| formula | space group | case | theory | calculated band gap [eV] | measured |
|---|---|---|---|---|---|
| lithium orthoniobate | No. 217 | - | GW (G₀W₀@r2SCAN) | 6.28 | - |
| silica | No. 9 | (001) in-plane biaxial strain of +1.5%, no out-of-plane cell relaxation | DFT-HSE06 | 7.33 | unstrained SiO2 (amorphous, fused silica): band gap = 9.0 eV (298 K) |